Calculated properties

Q: What does r²SCAN, of the electrons alone, at long wavelengths give for Tl2GeF6 (R3, #146)?
A: The n is 1.583 and the birefringence Δn is 0.018.

Task: estimate the PBEsol, quasi-harmonic to first order result for SnAu2Y2 (P42/mnm, #136).
Answer: direction-averaged linear CTE at 300 K from PBEsol 14.8 ppm/°C, average linear thermal expansion coefficient from 300 to 1000 K calculated with PBEsol 15.1 ppm/°C, average Grüneisen parameter at 300 K (PBEsol) 2.18 and PBEsol thermal pressure coefficient at 300 K 3.94 MPa/K

Task: estimate the r²SCAN+rVV10 result for rock-salt LaS.
Answer: magnetic moment 0.00 μB per atom

Task: estimate the r²SCAN+rVV10 result for La4CTe4 (P-43m, #215).
Answer: magnetic moment 0.00 μB per atom

Task: estimate the r²SCAN+rVV10 result for Bi3Ba2K2Rb (I-42m, #121).
Answer: ΔH_f -0.76 eV per atom

Q: What does PBEsol, from the optical spectrum give for LiMgB (F-43m) (wavelength: 250, thickness: 10)?
A: The plasma frequency of the conduction electrons is 6.42 eV.

Task: estimate the r²SCAN+rVV10 result for NbICl4 (I4, #79).
Answer: magnetic moment 0.00 μB per atom

Q: What does r2SCAN give for TlRbCs2F6 (Fm-3m, #225)?
A: The high-frequency dielectric constant is 2.25, the min ω_opt(Γ) is -65 cm⁻¹ and the ω_max(Γ) with LO–TO splitting is 480 cm⁻¹.